DFT results

When the pre-reactive complex of (CH3)3CNH2 and Ni(acac)2 on the gas-phase protolysis path eliminating acacH to give Ni((CH3)3CNH)(acac) (triplet; Hacac: acetylacetone (enol), acac: acetylacetonate) is calculated with ωB97X-D3(BJ) (ωB97X-V for some structures) (remark: a ground state's spin is unsure), the entropy relative to the separated reactants at 298 K and 1 bar is -184.7 J/(mol K).
We ran PBEsol on r2SCAN geometries on Cl on O's site (1.5 Å into the orthorhombic Hf0.5Zr0.5O2 from the electrode's outer plane that the polarization points towards; nearest its centre are Cl at 0.0 Å, Ti at 2.4 Å and Hf at 2.4 Å) in a stack of TiN(111)–orthorhombic Hf0.5Zr0.5O2–TiN(111) sandwich structure with its oxygen content raised by 5.6 atoms/nm² (remark: atoms' shifts narrowly missed their lab check; one small model of the interface; the oxide has a head-to-head domain wall) and found that its initial-state O 1s binding energy shift due to the defect, for a single atom 2.8 Å from the defect centre is -0.08 eV, its initial-state O 1s binding energy shift due to the defect, for a single atom 2.9 Å from the defect centre is 0.12 eV, its initial-state O 1s binding energy shift due to the defect, for a single atom 3.0 Å from the defect centre is 0.07 eV, its initial-state N 1s binding energy shift due to the defect, for a single atom 3.0 Å from the defect centre is -0.03 eV, its initial-state O 1s binding energy shift due to the defect, for a single atom 3.1 Å from the defect centre is 0.03 eV and its initial-state N 1s binding energy shift due to the defect, for a single atom 3.1 Å from the defect centre is 0.06 eV.
We ran B2GP-PLYP-D3(BJ)//ωB97X-D3(BJ) on the gas-phase dissociative ionization e⁻ + Se(NH2)(NHtBu) → Se(NH2)⁺ + NHtBu + 2 e⁻ (remark: not checked against measurements) and found that its minimum energy thermochemically required for the reaction at 0 K is 10.71 eV.
We ran DFT-r2SCAN on an O atom (bonded to 4 Zn; 2.82 Å from the defect) (the higher in shift of 2 such) at interstitial H (charge -1; as H on metal; nearest metals Zn at 1.8 Å, In at 2.0 Å, Zn at 2.8 Å, Zn at 3.0 Å and In at 3.0 Å) in amorphous In-Zn oxide (In:Zn = 1:2) (remark: not checked against measurements; a learned potential made the glass; usually not the lowest form at this charge; without the cell's charged background, about 0.2 eV higher per unit of positive charge; with the core hole its sign may differ) and found that its initial-state O 1s binding energy relative to the average for oxygen in the defect-free film is 0.20 eV and its initial-state contribution to the O 1s binding energy shift, referenced to the same atom with no defect present is -0.09 eV.
We ran r2SCAN with HSE06 band edges on a substitutional Pb impurity at the Ca site in CaF2 (No. 225) (remark: spin-orbit coupling matters here, and is left out; a charge may not be stable; the host's gap may be too narrow) and found that its double donor level (+/2+) above E_v is 2.56 eV, its double donor level (+/2+) below E_c is 6.88 eV, its donor level (0/+) above E_v is 2.68 eV and its donor level (0/+) below E_c is 6.77 eV.
We ran DFT-HSE06 on CH on Se's site in free-standing monolayer 1T-SnSe2 (remark: the defect holds the carrier little better than the perfect sheet does; such values missed their lab check) and found that its double donor level (+/2+) above E_v is -0.22 eV, its double donor level (+/2+) below E_c is 1.74 eV and its ε(+2/+1) vs. vacuum is -6.80 eV.
When AlEt3 adsorbed on fluorinated rutile TiO2(110), with 5.2 terminal F and 5.2 bridging F per nm² (coverage 0.87 per nm², intact) is calculated with r2SCAN+rVV10 (remark: the gap nearly closes, so it's sensitive to the cell and method; the surface is metastable, as it has a lower form; at best metastable, as a reacted form is lower in r2SCAN+rVV10), the surface deformation energy is 0.17 eV, the adsorbate strain energy (distortion/interaction analysis) is 0.19 eV, the interaction energy between the distorted adsorbate and distorted surface is -1.11 eV and the adsorption energy contribution from nonlocal vdW correlation is -0.49 eV.
We ran ωB97M-V/SMD//B3LYP-D4 on the wet-etch step in which the Ge-O bond of the SiGe oxide model GeF3-OSiH3 is acid-hydrolyzed with aqueous H3O⁺ (3 further explicit waters, etchant at 1 mol/L, associative path) (remark: this method missed its lab check; no saddle was found, so a constrained structure stands in for it) and found that its Gibbs free energy difference ΔG at 25 °C of transition state 1 (Ge-O formation accompanied by H transfer) with respect to the sum of the isolated reactants is 36.9 kJ mol⁻¹.
We ran RPBE//rev-vdW-DF2 on Rh(acac)(CO)2 adsorbed on Rh(211) precovered with 7.3 CO per nm² (1.78 nm² cell, acac: acetylacetonate) (remark: the same calculation in rev-vdW-DF2 missed its lab check on clean surfaces; an adsorbed state may be short-lived; it binds differently on the clean surface) and found that its ΔE_ads relative to the clean surface (positive = weaker adsorption) is 3.19 eV.
We ran DFT-r2SCAN on a Ga atom (bonded to 5 O; 2.63 Å from the defect) at interstitial H (charge +1; as a hydroxyl; nearest metals Ga at 2.3 Å, Zn at 2.3 Å, Ga at 2.6 Å, Ga at 2.7 Å and Ga at 2.8 Å) in amorphous oxide of Ga and Zn in the atomic ratio 5:1 (remark: not checked against measurements; a learned potential made the glass; includes a lasting rearrangement of the glass; without the cell's charged background, about 0.2 eV higher per unit of positive charge; with the core hole its sign may differ) and found that its initial-state Ga 1s binding energy relative to the average for gallium in the defect-free film is 0.07 eV and its initial-state contribution to the Ga 1s binding energy shift, referenced to the same atom with no defect present is 0.32 eV.
We ran DFT-PBEsol on the band of the Hf-O stretch of OH bonded to Al and Hf (mixed with the Al-O stretch of OH bonded to Al and Hf; one mode per cell) at the reacting site after the step Hf-O-H* + AlMe3 → Hf-O-AlMe2* + CH4 (earlier: HfCl4 binds at O-H and loses Cl as HCl, then H2O replaces the grafted group's Cl with OH, releasing HCl (three times)) on Q³ α-cristobalite SiO2(101) surface (4.9 SiOH nm⁻²) (1.6 nm² cell) (remark: not checked against measurements; the product may have lower forms) and found that its infrared band strength per cell for out-of-plane polarisation is 27 km/mol.
When N-substituted o-ZrO2 (Pca2₁, polar) with N on 3.12% of anion sites and compensating vacancies on 1.56% of O sites ((111) film at -2% biaxial strain, Zr32O61N2 cell, uniform polarization reversal through the tetragonal structure) is calculated with r2SCAN+rVV10, the anion switching displacement relative to the cations (mean) is 0.548 Å and the effective charge of an anion over its travel is -1.99 e.